Formula, Symmetry, System, Theory, Remark, Volume per atom [Å3/atom]
Sr2ZnAlIn2, P1, -, r2SCAN+D3(BJ), -, 26.3
TaW2Ru, Pm, -, HSE12s, -, 15.6
WTiMoS6, P3m1, -, GFN1-xTB (tight binding), doubtful: it relaxed to a cell whose proportions differ from the given one's by over 8%, 17.1
KNaIn2I4, P2/m, -, HSE, -, 42.2
4H-SnS2, P63mc, -2.4% uniaxial strain along [11-20], r2SCAN+D3(BJ), -, 22.7
W3Fe, Cmmm, -, HSE, -, 15.1
Ti8Mo2CoNi, I4/mmm, -, EAM (force field), -, 16.1
HgHfPd, P4/nmm, -, SevenNet-l3i5 (machine-learned potential), -, 20.0